| Crystal | Symmetry | System | Theory | Mean atomic volume [A^3/atom] |
|---|---|---|---|---|
| tetragonal KScHf2O6 (potassium scandium hafnium oxide) | P4/mmm | - | DFT-PBEsol | 13 |
| CaVSi2 | Pnma | - | DFT-PBE | 18 |
| rhombohedral Bi2Te2Se | R3m | +0.8% strain applied along the [1-100] axis | GFN1-xTB (tight binding) | 29 |
| trigonal Hf2TiSe4Te2 | P3m1 | (0001) in-plane biaxial strain of +2.4% | PBE+D3(BJ) | 25 |